Computed values

According to DFT (r2SCAN), the Σ = 33 (441) symmetric tilt boundary about the [1-10] axis in fcc Cu (remark: not checked against measurements; a lower structure may exist; may depend on the cell's size) has a work of separation (W$_{sep}$) of 2.84 J m-2. According to RPBE, a (201) twin boundary in NiSi with the MnP structure (remark: not checked against measurements) has a work of separation (W$_{sep}$) of 3.01 J m-2. At the DFT (r2SCAN) level, (11-27)[1-100] STGB in hcp Ru (remark: not checked against measurements) shows a work of separation (W$_{sep}$) of 4.55 J m-2. At the DFT (PBEsol) level, the bcc Mo(110) / 3.6 F atoms per nm² / bcc Mo(110) junction (listed from the bottom up, close-packed rows parallel) (remark: the same calculation in r2SCAN missed its lab check; an idealized interface) shows a lowest work of separation over all cuts of 4.27 J m-2. According to DFT (r2SCAN), the Σ31 (7-32)[11-2] symmetric tilt grain boundary in fcc Al (remark: not checked against measurements) has a work of separation (W$_{sep}$) of 1.67 J m-2. At the DFT (PBEsol) level, CsCl-type RhAl containing a Σ17 (334)[1-10] symmetric tilt boundary (remark: not checked against measurements; a lower structure may exist) shows a work of separation (W$_{sep}$) of 3.28 J m-2. At the DFT (PBEsol) level, the Σ43 (761)[-111] symmetric tilt grain boundary in fcc Ir (remark: not checked against measurements; may depend on the cell's size) shows a work of separation (W$_{sep}$) of 4.97 J m-2. According to RPBE, the W/W via interface, bcc (110) on both sides, with 12.3 F atoms/nm² at the interface (bottom layer named first, in-plane close-packed directions parallel) (remark: the same calculation in r2SCAN missed its lab check; an idealized interface; the parted faces rebuild) has a lowest work of separation over all cuts of 0.65 J m-2. At the DFT (r2SCAN) level, the Σ57 (227)[1-10] symmetric tilt grain boundary in fcc Rh (remark: not checked against measurements; the cut leaves faces that lie above the crystal's plain ones) shows a work of separation (W$_{sep}$) of 4.62 J m-2.